At the DFT (LDA) level, Nb₈Tl (I4/mmm) shows a N(E) within ~0.2 eV of E_F of 1.075 states/eV per atom.
According to DFT (PBEsol), FeCo₄Ga₃ (R-3m) has a N(E) within ~0.2 eV of E_F of 0.462 states/eV per atom, an electron spin polarization in an energy window around E_F of 45.28 % and a largest local magnetic moment (spin contribution) of 2.725 μB.